{"compound": "Au4SrAs2", "space_group": "R-3m", "method": "r²SCAN", "volume [Å³/atom]": 21.1}